Calculated properties

Within r²SCAN shifted to the HSE06 gap, monoclinic NaCaPS4 (P21/m) is found to have an onset of direct absorption at 1 per μm of 4.08 eV, a theoretical onset above band gap of 0.55 eV, an onset of direct absorption at 10 per μm of 4.61 eV, a direct absorption at 589 nm of 0.00 per μm and an efficiency of an ideal solar cell 0.5 μm thick by direct absorption of 0.1 %.
Within r²SCAN+rVV10 shifted to the HSE06 gap, C4H10N12O8 (C2/c) is found to have an onset of direct absorption at 1 per μm of 4.56 eV, a theoretical onset above band gap of 0.27 eV, an onset of direct absorption at 10 per μm of 4.57 eV, a direct absorption at 589 nm of 0.00 per μm and an efficiency of an ideal solar cell 0.5 μm thick by direct absorption of 0.0 %.